Computed values

Within r2SCAN+rVV10, WVSTe3 in P3m1 is found to have a density ρ of 7.564 g/cm3, an average nearest-neighbor distance ⟨dNN⟩ of 2.610 Å, an a of 3.471 Å, a lattice parameter c of 27.33 Å and an average nearest-neighbor distance at the 6-coordinate V site of 2.616 Å.